r2SCAN predicts that cadmium monoxide in Fm-3m, no. 225 ((001) biaxial strain, ε∥ = +1.6%, ε⊥ = 0) has a density of states N(E) averaged over approximately EF ± 0.2 eV of 0.071 states/eV per atom, an E_strained − E_unstrained of 6.217 meV atom⁻¹ and an average in-plane normal stress (+ tensile, − compressive) of 4.794 GPa.